orthorhombic Gd2GeB2O8 (space group Pbcn, No. 60) by HSE06 hybrid DFT => calculated lowest direct bandgap 6.67 eV
monoclinic KTl2Cl4 (space group C2/m, No. 12) by r²SCAN+rVV10 => calculated lowest direct bandgap 1.88 eV, calculated band gap with SOC 1.74 eV
monoclinic C18H15NO5 (space group Cc, No. 9) by HSE06 hybrid DFT => calculated lowest direct bandgap 4.12 eV, calculated band gap with SOC 4.12 eV
monoclinic RbTlTeSe4 (space group Cm, No. 8) by r²SCAN+rVV10 => calculated lowest direct bandgap 1.09 eV, calculated band gap with SOC 0.85 eV